compound & space group & case & method & remark & net magnetic moment [μB/atom] \\
\hline
ordered Mn$_3$Si$_{0.75}$Ge$_{0.25}$ & #221 & - & hybrid DFT (HSE06) & doubtful: the run may have ended in a false, metastable or unconverged electronic or spin state & 0.75 \\
Fe1 La2 O6 Sn1 & #148 & - & HSEsol & not the ground state & 0.40 \\
(100) Au1 Mn1 O3 surface & #11 & d$_{slab}$ = 8.9 Å & HISS & not the ground state & 0.80 \\
(100) Co2 Ge2 Pd1 surface & #127 & d$_{slab}$ = 13.6 Å & DFT (r2SCAN) & doubtful & 0.22 \\